Calculated properties

According to HSE06@PBE, monoclinic ordered Ge₀.₂₅Si₀.₇₅ in C2/m (at 1 GPa) has a calculated minimum direct band gap of 1.431 eV. At the DFT-PBEsol level, rhombohedral ZrSi₂N₄ in R3m (+1.2% biaxial strain in the (0001) plane) (remark: doubtful) shows a mean in-plane normal stress in the tension-positive convention of 4.332 GPa. When Fe2O3 (α) is measured, the band gap is 2.2 eV (n-type). According to PBE+U, rhombohedral ferric oxide in R3̄c (-4.5% biaxial strain in the (0001) plane) has a calculated bandgap energy of 0.00 eV. At the PET-MAD-S 1.6 (machine-learned potential) level, orthorhombic In₂Al₃P₂As₃ in Imm2 shows a ΔE_f of -0.53 eV/atom.